| Crystal | Symmetry | Functional | Tb 5d electron count per atom (filled states) | Occupied Tb 5d band center relative to the Fermi level [eV] | Ni 3d electron count per atom (filled states) | Occupied Ni 3d band center relative to the Fermi level [eV] | Ga 4s electron count per atom (filled states) | Occupied Ga 4s band center relative to the Fermi level [eV] |
|---|---|---|---|---|---|---|---|---|
| orthorhombic TbNiGa2 | #63 | r2SCAN | 2.2 | -2.47 | 8.8 | -2.00 | 1.1 | -6.63 |